Calculated properties

outward diffusion of H at the Rh(110) surface, 1.6 H atoms/nm², from its most stable site 2.15 to 4.3 Å deep to that up to 2.15 Å deep by rev-vdW-DF2 -> overall ΔE‡ (no ZPE correction) 0.36 eV, ΔZPE‡ 0.08 eV, pre-exponential factor k_0 of the rate coefficient at 300 °C 6.4e+12 s⁻¹
monoclinic HfO2(001) ALD starting surface with 7.6 bridging hydroxyls (OH) per nm², reaction O-H* + Hf(NMe2)4 → O-Hf(NMe2)3* + HNMe2 (first ligand exchange), 1.06 nm² slab cell by ωB97M-V//r²SCAN+rVV10 (remark: r2SCAN+rVV10 missed its lab check on barriers; a barrierless path may exist; a lower path may exist) -> overall kinetic barrier for reaction and desorption (largest cumulative climb between any state and a later one) 0.31 eV
Si(001)-(2×1)-Cl surface, one Ge atom located just below the surface reaction site, reaction SiH4(g) + Cl* → H* + SiH3Cl(g) (exchange with a surface group; the two bonds swap partners) at a surface Si atom, 2.36 nm² slab cell by RPBE//r²SCAN+rVV10 (remark: not checked against measurements; includes a rearrangement after desorption) -> overall kinetic barrier for reaction and desorption (largest cumulative climb between any state and a later one) 2.14 eV
near-surface S out-diffusion in Ir(111), sulfur at 1.7 atoms/nm², resurfacing from the most favorable site at most 2.15 Å deep to the most favorable surface site by BEEF-vdW on rescaled rev-vdW-DF2 geometries (remark: not checked against measurements; metastable, as a structure with a displaced host atom lies lower) -> overall ΔE‡ (no ZPE correction) 0.03 eV
amorphous SiO2 slab terminated with OH at an areal density of 4.1 nm⁻², etch step (*O)3Si(OH) + H2O(g) + NH3(g) → (*O)2Si(OH)2 + *OH + NH3(g) (H2O breaking the Si-O back bond, with NH3 as the proton's relay), Si site, reactant r(Si-O) = 1.59, 1.62, 1.64, 1.65 Å, rupture of the 1.62 Å bond, A_cell = 1.45 nm² by HSE06-D3(BJ)//r²SCAN+rVV10 (remark: r2SCAN+rVV10 missed its lab check on barriers; a better way to the gas may need less; one patch of a glass that a learned potential made; one site of one small amorphous model; the saddle covers only part of the step; the surface is metastable, as it has a lower form) -> overall barrier height (greatest energy of any state above any preceding one, desorption steps included) 1.79 eV
nitrogen ingress at the (10-10) face of ruthenium, θ_N = 1.4 atoms/nm², lowest surface minimum → lowest subsurface minimum ≤ 2.15 Å deep by r²SCAN+rVV10 on rescaled rev-vdW-DF2 geometries -> overall ΔE‡ (no ZPE correction) 1.64 eV
Si(001)-(2×1):Cl with rebonded SB steps, reaction H2(g) + Cl* → H* + HCl(g) (exchange with a surface group; the two bonds swap partners) at a surface Si atom that is rebonded to a step, 4.73 nm² slab cell by r²SCAN+rVV10 (remark: not checked against measurements; includes a rearrangement after desorption) -> overall kinetic barrier for reaction and desorption (largest cumulative climb between any state and a later one) 1.99 eV
outward diffusion of F at the Mo(110) surface, 1.8 F atoms/nm², from its most stable site 2.15 to 4.3 Å deep to that on the surface by RPBE on rescaled rev-vdW-DF2 geometries (remark: not checked against measurements) -> overall ΔE‡ (no ZPE correction) 0.84 eV
outward F diffusion at Si-terminated C54 TiSi2(111), axes a < b < c, 1.5 F atoms/nm², from its most stable site up to 2.15 Å deep to that on the surface by BEEF-vdW on rescaled rev-vdW-DF2 geometries (remark: not checked against measurements; the clean surface is partly reconstructed) -> overall ΔE‡ (no ZPE correction) 0.01 eV
hydrogen ingress at the (110) face of tungsten, θ_H = 15.8 nm⁻² (9 atoms/cell), least-bound adatom, IS: lowest on-surface minimum, FS: lowest subsurface minimum at depth ≤ 2.15 Å, rest of the adlayer still adsorbed by rev-vdW-DF2 (remark: not checked against measurements; the saddle leads to a state with another adatom moved) -> overall ΔE‡ (no ZPE correction) 1.26 eV